Computed values

## BAl₃P₃As in P3m1, no. 156
DD-RSH-CAM results
calculated minimum direct band gap: 1.306 eV

## FeNiF₆ in R3̄, no. 148
LAK results
net spin moment: 0.25 μ_B/atom

## Pt₂CuLi in Fm3̄m, no. 225
PET-MAD-S 1.6 (machine-learned potential) results
remark: without LO-TO splitting
maximum zone-center phonon frequency (no LO-TO splitting): 442 cm⁻¹

## Ti₂CuGe in P4/mmm, no. 123
PET-OMat-S (machine-learned potential) results
average volume per atom: 14.9 Å^3/atom

## Sr2AsPS6 in R3
rVV10 results
directional harmonic mean hole mass ⟨1/mh*⟩⁻¹: 1.265 m_e
modulus of rigidity (Hill average): 7.42 GPa
E_Hill: 20.34 GPa
c11: 60.52 GPa
c12: 33.01 GPa

## ZnAg₃ in Pm3̄m, no. 221
PET-MAD-S 1.6 (machine-learned potential) results
average volume per atom: 16.5 Å^3/atom

## RhCu in P4mm, no. 99, fixed PtCu cell
HSE results
calculated energy band gap: 0.00 eV

## Sr₄B₂O₆BrCl in P3m1, no. 156
HSE results
electron effective mass m*: 0.50 m_e